Computed values

formula & case & functional & intrinsic atomic orbital charge on Mn [e] & mean intrinsic atomic orbital charge per H2PO4 ligand [e] & mean intrinsic atomic orbital charge per water ligand [e] & intrinsic atomic orbital charge on the most positive H [e] & spin population on Mn \\
\hline
[Mn(H2PO4)2(H2O)4] in aqueous solution & octahedral, sextet, ligand bound by 2 phosphoryl O, protonated at phosphoryl O ×4; ligand, in any protonation state: phosphate & ωB97M-V/SMD//B3LYP-D4 with no outer waters & 1.45 & -0.82 & 0.05 & 0.439 & 4.80 \\